H adatom on Cp-covered Rh(211) (2.2 Cp nm⁻²), slab cell with a surface area of 1.78 nm² | rev-vdW-DF2 | net Bader charge on the adsorbate: -0.14 e | work function change on adsorption: 0.00 eV | highest harmonic wavenumber of the adsorbate: 1278 cm-1
clean (11-20) surface of InN, reaction Mg(C5H5)2(g) → MgC5H5* + C5H5* (dissociative adsorption; MgC5H5 goes to the N atom and C5H5 to the In atom) at two bonded surface atoms (bare In and bare N), in-plane supercell area 1.40 nm² | HSE06-D3(BJ)//r2SCAN+rVV10 (remark: not checked against measurements) | reaction energy (from the separated reactants to the product, at the best site found): -1.80 eV
methylated amorphous SiO<sub>2</sub> as a model for SiOCH, with 2.8 Si–CH<sub>3</sub> nm⁻² and 1.4 OH nm⁻², tris(acetylacetonato)ruthenium adsorbed on a full inhibitor layer of acetic acid (bound by AcOH + OH* → C2H3O2* + H2O; 0.7 per nm²), in-plane cell area 1.45 nm² | transition-state theory on r2SCAN+rVV10 (remark: not checked against measurements; crowded by its periodic images; one patch of a glass that a learned potential made; the slab may have a lower form; with estimated vibrations) | Arrhenius activation energy of molecular desorption (250 °C): 0.91 eV | log10 of the prefactor of molecular desorption in s⁻¹ (250 °C): 19.3 | log10 of the rate constant of molecular desorption in s⁻¹ (150 °C): 8.4 | log10 of the rate constant of molecular desorption in s⁻¹ (250 °C): 10.5 | log10 of the rate constant of molecular desorption in s⁻¹ (350 °C): 11.9
V_N defect in the interface region of Al<sub>2</sub>O<sub>3</sub> on Al<sub>0.25</sub>Ga<sub>0.75</sub>N(0001), depth 1.5 Å in Al<sub>0.25</sub>Ga<sub>0.75</sub>N from interface 1 (Ga-polar (0001) Al<sub>0.25</sub>Ga<sub>0.75</sub>N/Al<sub>2</sub>O<sub>3</sub>), site with 1 Al and 3 Ga neighbours | TASK (remark: one site in one model; a metastable level in HSE06; the defect moves or rebonds away from this site; not converged with the cell's size; the same calculation in HSE06 missed its lab check) | transition level above valence band of Al0.25Ga0.75N (+3/+2): 1.17 eV | transition level above valence band of Al0.25Ga0.75N (+2/+1): 1.14 eV